Computed values

With GGA-PBE, we obtain for a neutral vacancy on the C sublattice in C2Na2Pd in No. 164 (30-atom supercell) a cell spin magnetic moment of 2 μ_B and a maximum atom-resolved spin moment of 0.923 μ_B.